Computed values

RPBE//rev-vdW-DF2 predicts that the surface reaction Pt(CH₂CHCH₂)₂* + H* ⟶ Pt(CH₂CHCH₂)* + CH₃CHCH₂* on the Pt(111) slab (remark: the saddle is only one stage's, and another may be higher; DFT didn't follow the whole path) has a reaction barrier referenced to the separately adsorbed reactants of 0.88 eV.

r2SCAN+rVV10//rev-vdW-DF2 gives cyclo[CCH₂CHCHCCH₂CHCH]* + O* → cyclo[CCH₂CHCHCCHCHCH]* + OH* on Rh(100) (remark: the same calculation in rev-vdW-DF2 missed its lab check; a lower path, on which other bonds change too, may exist) a reaction barrier referenced to the separately adsorbed reactants of 1.14 eV.

r2SCAN+rVV10//rev-vdW-DF2 predicts that the reaction Ru(dmpd)2* + H* → Ru(dmpd)* + Hdmpd* on Ru(0001) precovered with 5.0 H per nm² (1.59 nm² cell, Hdmpd: 2,4-dimethyl-1,3-pentadiene, dmpd: 2,4-dimethylpentadienyl) (remark: the same calculation in rev-vdW-DF2 missed its lab check on clean surfaces' barriers; the search may have missed a lower arrangement of the layer; only an estimate, as no saddle converged) has a reaction barrier referenced to the separately adsorbed reactants of 0.70 eV.

RPBE//rev-vdW-DF2 gives the reaction Ni(Cp)* + H* → Ni* + CpH* on Ni/Si-terminated NiSi(010) (axes b < a < c) (remark: the surface itself rearranges; the saddle is only one stage's, and another may be higher; DFT didn't follow the whole path) a reaction barrier referenced to the separately adsorbed reactants of 0.86 eV.

optB88-vdW//rev-vdW-DF2 predicts that the elementary step *NiCl₂ + *Si(CH₃)₃ → *NiCl + *SiCl(CH₃)₃ on the Ni(111) surface (remark: the same calculation in rev-vdW-DF2 missed its lab check; only an estimate, as no saddle converged) has a reaction barrier referenced to the separately adsorbed reactants of 1.52 eV.

optB88-vdW//rev-vdW-DF2 predicts that the reaction MoO2Br2* + SiH3* → MoO2Br* + SiH3Br* on Si-terminated Mo5Si3(110) (remark: the same calculation in rev-vdW-DF2 missed its lab check; a much lower path may exist; further bonds break past the saddle) has a reaction barrier referenced to the separately adsorbed reactants of 1.99 eV.

r2SCAN+rVV10//rev-vdW-DF2 gives the reaction H2* + Cl* → HCl* + H* on Si-terminated C54-TiSi2(111) precovered with 10.3 Cl per nm² (1.36 nm² cell) (remark: the same calculation in rev-vdW-DF2 missed its lab check on clean surfaces' barriers; the surface itself rearranges; the layer rearranges into a lower form than its reference; an adsorbed state may be short-lived; the layer has a lower arrangement that the search missed; the barrier may be far too high, as the path may not begin at the reactant's lowest pose; may include a further rebuilding of the surface; a lower path, on which other bonds change too, may exist) a reaction barrier referenced to the separately adsorbed reactants of 1.58 eV and a reverse activation energy relative to the separately adsorbed products of 1.34 eV.

r2SCAN+rVV10//rev-vdW-DF2 gives the reaction of adsorbed AlCl₂ with adsorbed CuI to form adsorbed AlCl₂I and an adsorbed copper atom on Al/Cu-terminated η2-CuAl(001), with cell axes ordered b < c < a (remark: the same calculation in rev-vdW-DF2 missed its lab check; the saddle is only one stage's, and another may be higher; DFT didn't follow the whole path) a reaction barrier referenced to the separately adsorbed reactants of 0.50 eV.

RPBE//rev-vdW-DF2 gives the elementary step RuCl₂* + H* → RuCl* + HCl* on Al/Ru-terminated RuAl(110) (remark: the barrier may be too low, as DFT didn't follow the whole path; the saddle is mainly another motion than the bond's breaking) a reaction barrier referenced to the separately adsorbed reactants of 1.88 eV.

rev-vdW-DF2 gives the reaction Al(C2H5)3* + CuI* → Al(C2H5)3I* + Cu* on Al/Cu-terminated θ-CuAl2(101) (remark: this method missed its lab check; only an estimate, as no saddle converged) a reaction barrier referenced to the separately adsorbed reactants of 1.18 eV.

optB88-vdW//rev-vdW-DF2 predicts that cyclo[C(CH₂CH)CHCHCHCH]* + O* → cyclo[C(CH₂C)CHCHCHCH]* + OH* on Ir(100) (remark: the same calculation in rev-vdW-DF2 missed its lab check; a lower minimum lies just before the saddle) has a reaction barrier referenced to the separately adsorbed reactants of 0.51 eV.

rev-vdW-DF2 gives the elementary step *WCl₅ + *Si(CH₃)₃ → *WCl₄ + *SiCl(CH₃)₃ on the W(110) surface (remark: this method missed its lab check; only an estimate, as no saddle converged) a reaction barrier referenced to the separately adsorbed reactants of 2.45 eV.

r2SCAN+rVV10//rev-vdW-DF2 predicts that the reaction SiBr* + H* → HBr* + Si* on Si-terminated ZrSi2(021) (axes c < a < b) (remark: the same calculation in rev-vdW-DF2 missed its lab check; only an estimate, as no saddle converged) has a reaction barrier referenced to the separately adsorbed reactants of 1.90 eV.

r2SCAN+rVV10//rev-vdW-DF2 gives the surface reaction H₂* + Cl* → HCl* + H* on the Si/Ti-terminated Ti₅Si₃(0001) surface (remark: the same calculation in rev-vdW-DF2 missed its lab check; run without spin, with rev-vdW-DF2's change with spin added; the program warned about an electronic state; only an estimate, as no saddle converged) a reaction barrier referenced to the separately adsorbed reactants of 1.61 eV.

optB88-vdW//rev-vdW-DF2 gives the reaction MoBr* + H* → Mo* + HBr* on Si-terminated hexagonal MoSi2(10-11) (remark: the same calculation in rev-vdW-DF2 missed its lab check; the saddle is mainly another motion than the bond's breaking) a reaction barrier referenced to the separately adsorbed reactants of 2.46 eV.

RPBE//rev-vdW-DF2 predicts that ZrF₄* + AlH₃* → AlH₃F* + ZrF₃* on the Al-terminated (110) surface of D0₂₃ ZrAl₃ has a reaction barrier referenced to the separately adsorbed reactants of 1.25 eV.